Calculated properties

ZnGa5HfN7 (P1) / r2SCAN meta-GGA / density: 6.85 g/cc / crystal binding energy relative to isolated atoms: 4.70 eV atom⁻¹
tetragonal PtAlSi (P4$_{2}$/mmc) / r2SCAN meta-GGA / density: 8.53 g/cc / signed distance to the hull of all other phases (positive above): -31 meV per atom / crystal binding energy relative to isolated atoms: 5.44 eV atom⁻¹ / N(E$_{F}$): 0.27 per eV per atom
trigonal Mg$_{34}$HgZnSe$_{36}$ (P$\bar{3}$m1) / r2SCAN+rVV10 / density: 4.46 g/cc / signed distance to the hull of all other phases (positive above): 31 meV per atom / crystal binding energy relative to isolated atoms: 3.63 eV atom⁻¹
orthorhombic Be$_{4}$CdPo$_{3}$Te$_{2}$ (Imm2) / r2SCAN meta-GGA / density: 6.49 g/cc / signed distance to the hull of all other phases (positive above): 47 meV per atom / crystal binding energy relative to isolated atoms: 3.00 eV atom⁻¹
orthorhombic MoO$_{3}$ (P2$_{1}$2$_{1}$2$_{1}$) / r2SCAN meta-GGA / density: 3.97 g/cc / signed distance to the hull of all other phases (positive above): 123 meV per atom / crystal binding energy relative to isolated atoms: 5.48 eV atom⁻¹ [experiment: MoO3 (Pnma): density = 4.7 g/cm³ (298 K); MoO3 (orthorhombic, Pnma): cohesive energy = 5.535 eV per atom (atomization energy at 0 K)]
hexagonal Zn$_{2}$Mo$_{3}$O$_{8}$ (P6$_{3}$mc) / r2SCAN meta-GGA / density: 6.36 g/cc / signed distance to the hull of all other phases (positive above): -31 meV per atom / crystal binding energy relative to isolated atoms: 5.27 eV atom⁻¹
trigonal Se$_{2}$S$_{7}$ (P3$_{1}$) / r2SCAN+rVV10 / density: 2.56 g/cc / crystal binding energy relative to isolated atoms: 2.95 eV atom⁻¹
hexagonal SrIn$_{2}$P$_{2}$ (P6$_{3}$/mmc) / r2SCAN+rVV10 / density: 4.83 g/cc / signed distance to the hull of all other phases (positive above): -72 meV per atom / crystal binding energy relative to isolated atoms: 3.65 eV atom⁻¹